Compound  Case  Theory  Remark  Result
regular Si-Si bond with added OH near the interface of Si4O5N2 on Si(001)  distance from interface 1 into the Si: 1.0 Å  r²SCAN  one site in one model; a lower structure may be missing; not checked against measurements  passivation reaction energy (negative if exothermic) exchanging atoms with O2 molecules and H2 molecules (Fermi level at mid-gap of Si) -3.47 eV; passivation reaction energy (negative if exothermic) from H2O, releasing 1/2 H2 (Fermi level at mid-gap of Si) -0.99 eV
a regular Si-Si bond with added OH near the interface of SiO2 on Si0.75Ge0.25(001) strained to Si  1.6 Å into the Si0.75Ge0.25 from interface 1  r²SCAN  one site in one model; a lower structure may be missing; not checked against measurements  passivation reaction energy (negative if exothermic) exchanging atoms with O2 molecules and H2 molecules (Fermi level at mid-gap of Si0.75Ge0.25) -2.73 eV; passivation reaction energy (negative if exothermic) from H2O, releasing 1/2 H2 (Fermi level at mid-gap of Si0.75Ge0.25) -0.25 eV
N dangling bond (backed by three Ga) with added OH near the interface of Si3N4 on the polar faces of GaN  1.0 Å deep in GaN, interface 2, N-face (000-1) GaN/Si3N4  r²SCAN  one site in one model; the site was built around H, so may be tight; a lower structure may be missing; a nearby site is lower; a lower state of another sort isn't counted; its depth differs with its charge; not checked against measurements  passivation reaction energy (negative if exothermic) exchanging atoms with O2 molecules and H2 molecules (Fermi level at mid-gap of GaN) -1.27 eV; passivation reaction energy (negative if exothermic) from H2O, releasing 1/2 H2 (Fermi level at mid-gap of GaN) 1.21 eV